Relaxed structures from a DFT study of these cases:
- the C-H pair (interstitial C and interstitial H) in Co (Fm-3m); 108-site supercell
- interstitial C in Co (Fm-3m); 108-site supercell
- interstitial H in Co (Fm-3m); 108-site supercell

They can include metastable forms, forms that only their symmetry keeps from distorting, and reference structures, such as a clean host or a free molecule. Many lattices were held, and may come from another functional. Learned potentials proposed many of the starting structures, and made any amorphous part.

A supercell with interstitial C and interstitial H (1 C, 108 Co and 1 H atoms, net moment 190.9 μB), relaxed in r2SCAN:
110
Lattice="0 -10.5386 0 -10.5386 0 0 0 0 -10.5386" pbc="T T T"
Co -8.793 -10.529 -8.786
Co -1.739 -10.535 -8.787
Co -5.281 -10.433 -8.794
Co -10.534 -8.774 -8.786
Co -7.042 -8.77 -8.786
Co -3.501 -8.775 -8.823
Co -8.79 -7.023 -8.785
Co -5.273 -7.021 -8.786
Co -1.742 -7.02 -8.787
Co -10.536 -5.275 -8.784
Co -7.037 -5.28 -8.784
Co -3.502 -5.274 -8.785
Co -5.274 -3.621 -8.787
Co -8.791 -3.524 -8.786
Co -1.743 -3.522 -8.784
Co -10.535 -1.759 -8.785
Co -7.135 -1.757 -8.785
C -5.268 -1.758 -8.781
Co -3.407 -1.758 -8.785
Co -7.047 -10.525 -7.009
Co -8.785 -8.778 -7.023
Co -5.31 -8.775 -7.014
H -3.512 -8.777 -7.025
Co -1.711 -8.781 -7.022
Co -10.533 -7.021 -7.02
Co -7.031 -7.022 -7.022
Co -3.507 -6.98 -7.02
Co -8.783 -5.27 -7.024
Co -5.272 -5.274 -7.014
Co -1.748 -5.266 -7.023
Co -10.533 -3.517 -7.023
Co -7.043 -3.529 -7.01
Co -3.496 -3.528 -7.009
Co -8.791 -1.759 -7.016
Co -1.739 -1.762 -7.015
Co -10.533 -0.001 -7.023
Co -3.492 -0.031 -7.005
Co -5.273 -1.758 -6.919
Co -5.275 -10.535 -5.251
Co -10.534 -8.78 -5.263
Co -7.033 -8.779 -5.261
Co -8.784 -7.023 -5.265
Co -5.274 -7.02 -5.255
Co -1.748 -7.018 -5.261
Co -10.536 -5.269 -5.266
Co -7.029 -5.27 -5.265
Co -3.51 -5.266 -5.261
Co -8.784 -3.516 -5.265
Co -5.272 -3.522 -5.256
Co -1.75 -3.516 -5.263
Co -10.536 -1.76 -5.26
Co -7.038 -1.758 -5.257
Co -3.503 -1.762 -5.252
Co -8.786 0 -5.264
Co -1.747 -0.005 -5.26
Co -3.509 -8.781 -5.224
Co -10.537 -10.534 -3.512
Co -7.033 -10.537 -3.511
Co -8.786 -8.779 -3.512
Co -5.273 -8.774 -3.508
Co -1.75 -8.78 -3.509
Co -7.034 -7.024 -3.511
Co -3.507 -7.021 -3.508
Co 0.001 -7.023 -3.512
Co -8.785 -5.271 -3.512
Co -5.271 -5.275 -3.51
Co -1.754 -5.269 -3.51
Co -10.537 -3.52 -3.512
Co -7.031 -3.516 -3.511
Co -3.51 -3.517 -3.508
Co -8.791 -1.759 -3.512
Co -5.272 -1.759 -3.509
Co -1.747 -1.76 -3.51
Co -3.51 -0.001 -3.507
Co -5.273 -10.529 -1.767
Co -10.537 -8.779 -1.76
Co -7.033 -8.778 -1.761
Co -3.51 -8.778 -1.759
Co -8.786 -7.024 -1.76
Co -5.272 -7.023 -1.765
Co -1.753 -7.023 -1.758
Co -7.031 -5.272 -1.76
Co -3.511 -5.27 -1.757
Co 0.001 -5.271 -1.759
Co -8.786 -3.516 -1.761
Co -5.273 -3.524 -1.766
Co -1.752 -3.516 -1.758
Co -7.039 -1.758 -1.767
Co -3.503 -1.759 -1.766
Co 0 -1.759 -1.765
Co -8.788 0.001 -1.762
Co -1.751 0 -1.76
Co -5.272 -1.757 -0.109
Co -10.537 -10.537 -0.007
Co -7.046 -10.522 -0.02
Co -3.497 -10.525 -0.021
Co -8.787 -8.778 -0.007
Co -5.274 -8.77 -0.016
Co -1.748 -8.779 -0.007
Co -10.537 -7.024 -0.008
Co -7.032 -7.025 -0.006
Co -3.509 -7.022 -0.006
Co -8.786 -5.272 -0.005
Co -5.271 -5.28 -0.012
Co -1.752 -5.27 -0.003
Co -10.537 -3.516 -0.005
Co -7.044 -3.53 -0.018
Co -3.497 -3.529 -0.018
Co -8.793 -1.758 -0.013
Co -1.745 -1.758 -0.013

A supercell with interstitial C and interstitial H (1 C, 108 Co and 1 H atoms, net moment 190.4 μB), relaxed in r2SCAN:
110
Lattice="0 -10.5386 0 -10.5386 0 0 0 0 -10.5386" pbc="T T T"
Co -8.791 -8.778 -10.537
Co -5.269 -8.769 -10.507
Co -1.747 -8.778 -10.537
Co -7.035 -7.02 -10.536
Co -3.504 -7.02 -10.536
Co -8.795 -10.529 -8.781
Co -1.744 -10.529 -8.781
Co -5.269 -10.435 -8.776
Co -7.04 -8.771 -8.778
Co -3.498 -8.771 -8.778
Co 0 -8.774 -8.78
Co -8.792 -7.024 -8.78
Co -5.269 -7.021 -8.777
Co -1.746 -7.024 -8.78
Co -7.038 -5.278 -8.78
Co -3.501 -5.278 -8.78
Co 0 -5.276 -8.781
Co -5.269 -3.62 -8.779
Co -8.794 -3.524 -8.781
Co -1.744 -3.524 -8.781
Co -7.134 -1.757 -8.781
C -5.269 -1.758 -8.78
Co -3.405 -1.757 -8.781
Co 0 -1.757 -8.781
Co -7.045 -10.524 -7.009
Co -3.494 -10.524 -7.009
Co -8.788 -8.779 -7.024
Co -5.269 -8.772 -7.013
Co -1.75 -8.779 -7.024
Co -7.032 -7.024 -7.022
Co -3.507 -7.024 -7.022
Co 0 -7.024 -7.02
Co -8.787 -5.272 -7.023
Co -5.269 -5.278 -7.013
Co -1.752 -5.272 -7.023
Co -7.044 -3.53 -7.009
Co -3.494 -3.53 -7.009
Co 0 -3.516 -7.022
Co -8.794 -1.758 -7.015
Co -1.744 -1.758 -7.015
Co 0 0.001 -7.024
Co -5.269 -1.76 -6.918
Co -5.269 -10.533 -5.264
Co -7.033 -8.779 -5.27
Co -3.506 -8.779 -5.27
Co 0 -8.78 -5.271
Co -8.787 -7.025 -5.269
Co -5.269 -7.022 -5.265
Co -1.752 -7.025 -5.269
Co -7.03 -5.272 -5.267
Co -3.508 -5.272 -5.267
Co 0 -5.27 -5.268
Co -8.787 -3.516 -5.267
Co -5.269 -3.525 -5.261
Co -1.752 -3.516 -5.267
Co -7.038 -1.759 -5.261
Co -3.501 -1.759 -5.261
Co 0 -1.758 -5.262
Co -8.787 0.001 -5.269
Co -1.751 0.001 -5.269
Co -5.269 -8.775 -3.555
Co 0 -10.535 -3.516
Co -8.79 -8.78 -3.518
Co -1.748 -8.78 -3.518
Co -7.038 -7.021 -3.518
Co -3.501 -7.021 -3.518
Co 0 -7.023 -3.515
Co -8.787 -5.27 -3.514
Co -5.269 -5.274 -3.517
Co -1.752 -5.27 -3.514
Co -7.032 -3.517 -3.515
Co -3.507 -3.517 -3.515
Co 0 -3.518 -3.515
Co -8.792 -1.758 -3.515
Co -5.269 -1.761 -3.518
Co -1.746 -1.758 -3.515
Co -7.035 -0.003 -3.519
Co -3.504 -0.003 -3.519
Co -7.073 -8.779 -1.76
H -5.269 -8.778 -1.76
Co -3.465 -8.779 -1.76
Co 0 -8.779 -1.759
Co -8.79 -7.02 -1.759
Co -5.269 -6.983 -1.763
Co -1.748 -7.02 -1.759
Co -7.033 -5.269 -1.759
Co -3.506 -5.269 -1.759
Co 0 -5.268 -1.758
Co -8.788 -3.515 -1.76
Co -5.269 -3.526 -1.767
Co -1.75 -3.515 -1.76
Co -7.04 -1.761 -1.767
Co -3.498 -1.761 -1.767
Co 0 -1.759 -1.765
Co -8.791 -0.002 -1.76
Co -5.269 -0.031 -1.77
Co -1.747 -0.002 -1.76
Co -5.269 -1.763 -0.104
Co -7.048 -10.526 -0.012
Co -3.49 -10.526 -0.012
Co 0 -10.537 -0.001
Co 0 -7.023 -0.004
Co -8.787 -5.27 -0.001
Co -5.269 -5.275 -0.006
Co -1.751 -5.27 -0.001
Co -7.045 -3.53 -0.015
Co -3.494 -3.53 -0.015
Co 0 -3.515 -0.001
Co -8.795 -1.758 -0.01
Co -1.744 -1.758 -0.01

A supercell with interstitial C and interstitial H (1 C, 108 Co and 1 H atoms, net moment 190 μB), relaxed in r2SCAN:
110
Lattice="0 -10.5386 0 -10.5386 0 0 0 0 -10.5386" pbc="T T T"
Co -8.8 -10.514 -8.788
Co -1.743 -10.522 -8.783
Co -5.266 -10.424 -8.784
Co -7.038 -8.772 -8.783
Co -3.5 -8.771 -8.783
Co -0.003 -8.769 -8.782
Co -8.791 -7.025 -8.781
Co -5.266 -7.029 -8.783
Co -1.752 -7.027 -8.782
Co -7.027 -5.286 -8.786
Co -3.5 -5.281 -8.783
Co -0.006 -5.284 -8.784
Co -8.836 -3.569 -8.84
Co -5.262 -3.619 -8.785
Co -1.743 -3.525 -8.785
C -5.238 -1.752 -8.786
Co -3.387 -1.751 -8.787
Co -0.008 -1.75 -8.789
Co -7.084 -1.694 -8.845
H -7.911 -2.654 -7.884
Co -7.037 -10.511 -7.003
Co -3.493 -10.519 -7.008
Co -0.008 -10.525 -7.019
Co -8.788 -8.776 -7.02
Co -5.266 -8.771 -7.012
Co -1.755 -8.776 -7.02
Co -7.027 -7.027 -7.02
Co -3.505 -7.031 -7.02
Co -0.003 -7.025 -7.017
Co -8.788 -5.28 -7.017
Co -5.255 -5.292 -7.011
Co -1.754 -5.275 -7.022
Co -3.493 -3.529 -7.009
Co -0.006 -3.52 -7.018
Co -1.743 -1.754 -7.014
Co -8.836 -1.698 -6.969
Co -6.976 -3.595 -6.944
Co -5.262 -1.753 -6.92
Co -8.788 -10.528 -5.257
Co -5.268 -10.527 -5.256
Co -1.756 -10.534 -5.263
Co -7.03 -8.777 -5.262
Co -3.51 -8.78 -5.262
Co -0.004 -8.777 -5.264
Co -8.788 -7.026 -5.264
Co -5.266 -7.031 -5.257
Co -1.756 -7.027 -5.264
Co -7.023 -5.287 -5.252
Co -3.506 -5.276 -5.263
Co -0.004 -5.273 -5.266
Co -8.788 -3.521 -5.258
Co -1.754 -3.516 -5.264
Co -7.027 -1.752 -5.252
Co -3.5 -1.756 -5.257
Co -0.006 -1.755 -5.254
Co -5.255 -3.527 -5.246
Co -7.03 -10.533 -3.511
Co -3.51 -10.534 -3.511
Co -0.004 -10.531 -3.512
Co -8.79 -8.777 -3.511
Co -5.271 -8.775 -3.51
Co -1.757 -8.78 -3.511
Co -7.033 -7.03 -3.509
Co -3.509 -7.028 -3.51
Co -0.005 -7.026 -3.513
Co -8.788 -5.275 -3.512
Co -5.266 -5.282 -3.508
Co -1.756 -5.274 -3.512
Co -7.027 -3.518 -3.511
Co -3.505 -3.519 -3.508
Co -0.003 -3.521 -3.513
Co -8.791 -1.757 -3.514
Co -5.266 -1.756 -3.509
Co -1.752 -1.756 -3.511
Co -8.791 -10.532 -1.764
Co -5.27 -10.526 -1.768
Co -1.754 -10.534 -1.761
Co -7.033 -8.776 -1.763
Co -3.511 -8.779 -1.76
Co -0.005 -8.778 -1.76
Co -8.79 -7.028 -1.762
Co -5.271 -7.028 -1.763
Co -1.757 -7.027 -1.759
Co -7.03 -5.276 -1.762
Co -3.51 -5.276 -1.759
Co -0.004 -5.274 -1.761
Co -8.788 -3.518 -1.763
Co -5.266 -3.526 -1.768
Co -1.755 -3.518 -1.762
Co -7.038 -1.756 -1.767
Co -3.5 -1.755 -1.768
Co -0.003 -1.757 -1.77
Co -5.266 -1.755 -0.115
Co -7.046 -10.509 -0.029
Co -3.492 -10.52 -0.019
Co -0.003 -10.531 -0.007
Co -8.791 -8.774 -0.006
Co -5.27 -8.771 -0.013
Co -1.754 -8.777 -0.004
Co -7.03 -7.027 -0.005
Co -3.51 -7.028 -0.004
Co -0.004 -7.027 -0.007
Co -8.788 -5.282 -0.011
Co -5.268 -5.282 -0.012
Co -1.756 -5.276 -0.004
Co -7.037 -3.536 -0.027
Co -3.493 -3.53 -0.02
Co -0.008 -3.519 -0.013
Co -8.8 -1.751 -0.025
Co -1.743 -1.755 -0.017
